At the PBE+D3(BJ) level, HfTe3 [P21/m, #11] shows a mean spacing of the layers of 9.876 Å.

At the GGA-PBE level, ordered InSb0.75As0.25 [P-43m, #215] shows a lattice constant a of 6.527 Å.

At the GGA-PBE level, Mo replacing Ru in 6H-LiBa3Ru2O9 (sublattice concentration 1/4) (remark: not the ground state; doubtful) shows a density of states within about 0.4 eV of the Fermi level of 0.242 states/eV per atom, a spin polarisation near the Fermi level of 52.48 %, a net spin moment of the cell of 8 μB and a largest spin moment on one atom of 1.256 μB.

According to GGA-PBEsol, MgGe2O5 [P-1, #2] has a volume of 10.2 Å³ per atom.

At the RPBE level, Ti replacing In in InGa2N3 [P63mc, #186] (sublattice concentration 1/6) (remark: doubtful: it includes the strain energy of another functional's geometry) shows a substitution energy of -3.28 eV.

At the DFT-LDA level, a (110)-oriented surface of LiAgF2 [Pmn21, #31] (slab thickness = 8.5 Å) (remark: doubtful: it includes the strain energy of another functional's geometry) shows a surface energy of 0.23 J/m².

According to GGA-PBEsol, In6AlGaP8 [Pm] has a mean electron mass of 0.08 electron masses.

At the PET-OMat-S (machine-learned potential) level, Sn2SiGe3 [Cm, #8] (remark: without LO-TO splitting) shows a top optical phonon of 357 cm⁻¹.

According to r²SCAN, Au5Cd8 [I-43m] has a lattice constant a of 10.00 Å. As measured, Au5Cd8 (I-43m) has a = 9.998 Å (gamma-brass type (D8_2)).

According to GGA-PBEsol, a (001)-oriented surface of ramsdellite MnO2 [Pnma, #62] (slab thickness = 9.3 Å) (remark: not the ground state) has a largest spin moment on one atom of 2.803 μB.

According to GGA-PBE, neutral antisite Mo on the Te sublattice in ordered W0.5Mo0.5SeTe [P-6m2, #187] (24 atoms per supercell, pure elements as reference) (remark: doubtful: it includes the strain energy of another functional's geometry) has a defect formation energy of 3.55 eV.

According to GGA-PBEsol, a (100)-oriented surface of LiTiO2 [I41/amd, #141] (slab thickness = 8.1 Å) has a work function of 2.39 eV.

At the r²SCAN level, VW3 [Cmmm, #65] shows a density of states within about 0.2 eV of the Fermi level of 0.461 states/eV per atom and a mean Fermi velocity of 6.089 10⁵ m/s.

According to GGA-PBE, a (11-20)-oriented surface of CuTiO2 [R-3m, #166] (slab thickness = 4.4 Å) has a density of states within about 0.2 eV of the Fermi level of 0.331 states/eV per atom.

According to GGA-PBE, Zr replacing Hf in Hf2AuAl3 [R-3m, #166] (Zr doping level: 25%) has a density of states within about 0.4 eV of the Fermi level of 0.630 states/eV per atom.

At the GGA-PBEsol level, AuGaTe2 [P3m1, #156] shows a density of states within about 0.2 eV of the Fermi level of 0.334 states/eV per atom.

At the GGA-PBEsol level, a neutral vacant C site (2-fold site) in rhombohedral B4C [R-3m, #166] (30-site supercell) shows a mean outward shift of the defect site's first shell of neighbours of 0.249 Å and a largest shift of a host atom of 0.249 Å.

According to GGA-PBE, Pb replacing Al in ordered WAl0.5Ga0.5B [C2, #5] (sublattice concentration 1/5) has a substitution energy of 3.86 eV.

At the GGA-PBE level, Sb replacing Co in CoGa2O4 [I41/amd, #141] (sublattice concentration 1/4) shows a substitution energy of 1.66 eV.

At the PBE+D3(BJ) level, a 2D slab of Bi3Se4 [R-3m, #166] (2-layer-thick film) shows a density of states within about 0.2 eV of the Fermi level of 0.364 states/eV per atom.

At the PBE+D3(BJ) level, As replacing Se (site 1 of 2) in ordered In0.75Ga0.25Se0.5S0.5 [P3m1, #156] (sublattice concentration 1/8) shows a substitution energy of 1.82 eV.

According to rSCAN, AuAg [R-3m, #166] has a density of states within about 0.4 eV of the Fermi level of 0.269 states/eV per atom.

At the HSE03 level, a (11-20)-oriented surface of ordered AlP0.4As0.6 [R3m, #160] (slab thickness = 8.0 Å) shows an electron affinity of 4.12 eV.

At the GGA-PBEsol level, Mg2PCl [P-6m2, #187] (remark: doubtful) shows a static permittivity of 10.4.

At the GGA-PBE level, RbW2O6 [Fd-3m] shows a volume of 15.7 Å³ per atom.

At the vdW-DF-C09 level, a (100)-oriented surface of Co6Pd [C2/m, #12] (slab thickness = 8.4 Å) shows a work function of 4.45 eV.

At the r²SCAN level, a 2D slab of 3R-MoSe2 (1 monolayer) shows a mean electron mass of 0.56 electron masses.

At the r²SCAN level, ordered Cd0.2Hg0.8Se0.8Te0.2 [Imm2, #44] shows a calculated gap between filled and empty levels of 0.000 eV.

According to PW91, a (10-10)-oriented surface of PdNi [R-3m, #166] (slab thickness = 6.1 Å) (remark: doubtful: it includes the strain energy of another functional's geometry) has a surface energy of 1.78 J/m².

According to GGA-PBE, O replacing N (next to 2 Al and 4 Sc) in YSc2AlN4 [Pmmm, #47] (sublattice concentration 1/16) (remark: doubtful: it includes the strain energy of another functional's geometry) has a substitution energy of -3.09 eV.

At the rigid-ion Morse (force field) level, SnGe2O6 [C2/c, #15] shows a volume of 13.7 Å³ per atom.

At the GGA-PBEsol level, IrCu [P4/mmm, #123] shows a density of states within about 0.4 eV of the Fermi level of 1.337 states/eV per atom.